* Cs3Cu2Br5 (space group Pnma): r2SCAN+rVV10 compression modulus 16 GPa
* Li$_{10}$Mg$_{3}$Zn$_{7}$N$_{10}$ (space group C222): r²SCAN ΔE$_{f}$ -0.50 eV per atom